Calculated properties

## non-centrosymmetric orthorhombic Pca21 Hf0.5Zr0.5O2 with S on 6.25% of the anion positions, zero stress, one Hf16Zr16O60S4 SQS supercell, coherent switching path through the t-phase
DFT-r2SCAN results
remark: not checked against measurements; the tetragonal structure is no minimum here, so the path may pass by others
ΔE(reversed − initial), same dopant site occupancy: 0.2 meV per formula unit
Psp (half the switching charge along c): 63.5 μC/cm2

## polar orthorhombic (Pca21) HfO2 with Er on 6.25% of the cation sites and compensating vacancies on 1.56% of the O sites, (001)-oriented film at +2% epitaxial strain, biaxial, one Hf30Er2O63 special quasirandom structure, uniform switching through the t-phase
DFT-PBEsol results
remark: not checked against measurements; the tetragonal structure is no minimum here, so the path may pass by others
ΔE(reversed − initial), same dopant site occupancy: 12.7 meV per formula unit
Psp (half the switching charge along c): 43.2 μC/cm2

## polar orthorhombic (Pca21) ZrO2 with Ba on 6.25% of the cation sites and W on 6.25% of the cation sites, zero stress, one Zr28Ba2W2O64 SQS supercell, coherent switching path through the t-phase
DFT (LDA) results
remark: not checked against measurements; the tetragonal structure is distorted
ΔE(reversed − initial), same dopant site occupancy: -14.6 meV per formula unit
Psp (half the switching charge along c): 50.8 μC/cm2

## polar orthorhombic (Pca21) Hf0.5Zr0.5O2 with Ba on 3.12% of the cation sites and compensating vacancies on 1.56% of the O sites, (111) film at +1% biaxial strain, one quasi-random Zr16Hf15BaO63 cell, uniform polarization reversal with the polar and spacer layers swapping roles
DFT (LDA) results
remark: not checked against measurements
ΔE(reversed − initial), same dopant site occupancy: 24.1 meV per formula unit
Psp (half the switching charge along c): 50.4 μC/cm2